Task: estimate the HSE06 result for an O vacancy with added H near the interface of amorphous SiO2 on amorphous InGaZnO4 (0.7 Å into the amorphous InGaZnO4 from interface 2) (remark: one site in one model; not checked against measurements).
Answer: detachment energy of hydrogen as a free atom, with the charge state staying at +1 3.06 eV